DFT results

CrSe4Sn (C2/m) | r²SCAN+rVV10 | average QTAIM atomic volume of Cr 10.5 Å3 | average QTAIM atomic volume of Sn 16.6 Å3 | average QTAIM atomic volume of Se 28.3 Å3